First-principles data

crystal; symmetry; functional; remark; ΔEf [eV atom⁻¹]
HfMn4As2; P42/mnm; mBEEF; doubtful: it includes the strain energy of another functional's geometry; -0.18